| compound | symmetry | case | functional | result |
|---|---|---|---|---|
| tetragonal Mn-Co-Ga compound MnCo₂Ga₄ | P4/mmm | - | PBEsol+DMFT at 600 K with a fixed double counting | magnetic ions' share of the states at the poorer edge of the gap by DMFT, taken as 0 if there is no gap or a wide band sets it 0.00 %; mean lasting moment of the Mn atoms by DMFT 2.27 μB |
| orthorhombic Al₅As₃S₃ | Pmm2 | - | HSE06 hybrid DFT | theoretical least direct gap 2.30 eV |
| HfZn2Sn | P4/mmm | (112) surface | r2SCAN meta-GGA | work function 4.12 eV |
| hexagonal Ca(OH)Cl | P6₃mc | - | r2SCAN+rVV10 | net moment 0.00 μB/atom |
| KCaP | P4/nmm | - | diffusion Monte Carlo on cohesion (with LDA's fixed nodes, against r2SCAN) | correction by diffusion Monte Carlo to the cohesive energy -0.13 eV per atom |
| β-CoSn₃ | - | - | r2SCAN meta-GGA | bulk modulus 53 GPa |
| V5Pt | C2/m | (20-1) surface | r2SCAN meta-GGA | surface energy 2.85 J/m2 |
| ScIn3S6 | R3 | - | HSE06 hybrid DFT | theoretical band gap 2.31 eV |
| La2Au2Cd | P4/mbm | (100) surface | r2SCAN meta-GGA | surface energy 0.95 J/m2 |
| trigonal ordered Hf₀.₅Ti₁.₅C | P3̄m1 | - | r2SCAN meta-GGA | bulk modulus 142 GPa |
| cubic Fe-Al compound Fe₃Al | Fm3̄m | (331) face | r2SCAN meta-GGA | work function 4.33 eV |
| orthorhombic Tb₅GeSi₂ | Cmcm | - | r2SCAN meta-GGA | density 7.65 g/cm³; energy above competing phases 0 meV/atom; states at Fermi level 0.49 per eV per atom |
| Ti5Si2C3 | R-3m | (01-15) surface | r2SCAN meta-GGA | surface energy 2.25 J/m2 |
| orthorhombic Cr₂Mo₃O₁₂ | Pbcn | - | r2SCANh | band gap by r2SCANh 3.73 eV; excess of the least direct gap over the band gap by r2SCANh 0.03 eV |
| trigonal Cu₆I₅Br | P3m1 | - | r2SCAN+rVV10 | energy of formation -0.20 eV/atom |
| AgAlTeSe | Cc | (110) surface | r2SCAN meta-GGA | surface energy 0.37 J/m2 |